Simulation summary

DFT-r2SCAN gives a dilute Yb impurity in CHfTi [C2/m] a solution energy of Yb of 1.13 eV, a solution energy of Yb at the solubility limit of 1.13 eV and an Yb impurity relaxation volume Ω_rel of 6.5 Å3.

DFT-r2SCAN gives a dilute Yb solute in MgZr2N [R-3m] a solution energy of Yb of 0.07 eV, a solution energy of Yb at the solubility limit of 0.45 eV and an Yb impurity relaxation volume Ω_rel of 3.2 Å3.